Simulation summary

When Al2Si2O7 (C2/m) is calculated with r2SCAN, the electronic permittivity by r2SCAN is 2.89.
When Be4 Cd1 Mg1 Te8 Zn2 (P-4) is calculated with r2SCAN, the magnetic moment is 0.00 μB per atom.